Simulation summary

Crystal; Space group; Theory; Result
LiSrMoF6; P312, #149; r2SCAN+U; magnetization M 0.33 Bohr magnetons per atom
Sr2PaScSb4; P2/m; r2SCAN+rVV10; "nearest-neighbour Sc–Sb distance 3.00 Å; nearest-neighbour Pa–Sb distance 3.03 Å; nearest-neighbour Sr–Sb distance 3.31 Å"
Sc5ZrAs6; C2/m, #12; DFT (r2SCAN); elastic modulus c46 19.2 GPa
Y5Rh6Zn; Immm, #71; DFT (r2SCAN); "perceptual lightness L* 74; colour parameter a* 4; CIELAB b* (+ yellow, − blue) 13; chroma C* 13"
LaAg3Ti4O12; Im-3, #204; DFT (r2SCAN); "reflectance dip wavelength 480 nm; dip reflectivity R_dip 22 %"
La5Co2Au; I4/mcm, #140; DFT (r2SCAN); "mean Bader effective charge Q_B of La 0.94 e; mean Bader effective charge Q_B of Co -1.47 e; mean Bader effective charge Q_B of Au -1.78 e"
Bi2FeF8; C2/m, #12; r2SCAN+U; hole mass along the b-axis 13 m_0
MnAu4Zn3; P4/mmm, #123; DFT (r2SCAN); "elastic modulus c11 141 GPa; elastic modulus c12 124 GPa; elastic modulus c13 128 GPa; elastic modulus c33 139 GPa; elastic modulus c44 54.8 GPa; elastic modulus c66 57.4 GPa"